First-principles data

We ran r2SCAN with HSE06 band edges on a silver substitutional on zirconium (AgZr) in ordered Hf₀.₅Zr₀.₅O₂ [Cmmm, no. 65] and found that its maximum stable charge state is 1 e and its lowest value of q among the stable charge states is -3 e.

When a calcium substitutional on lanthanum (CaLa) in C-type La₂O₃ (24d Wyckoff site with 6 oxygen neighbors, average site–O distance 2.45 Å) is calculated with r2SCAN with HSE06 band edges (remark: a further charge may be stable; this method missed its lab check), the maximum stable charge state is 1 e and the lowest value of q among the stable charge states is -1 e.